First-principles data

* methyl-terminated amorphous SiO$_{2}$ with residual OH (2.8 Si-CH$_{3}$ and 1.4 OH per nm²), a model of SiOCH, inhibitor layer of HCOOH (bound by HCOOH + OH* → CHO2* + H2O), in-plane cell area 1.45 nm², areal density of 0.7 molecules/nm²: r2SCAN+rVV10 (remark: one patch of a glass that a learned potential made; the slab may have a lower form) mean length of the O-Si bonds to the surface 1.67 Å, mean Bader charge of a molecule's largest adsorbed fragment -0.85 e, change in the cell's dipole moment from the uninhibited surface (positive if its positive end points outward) 0.17 e Å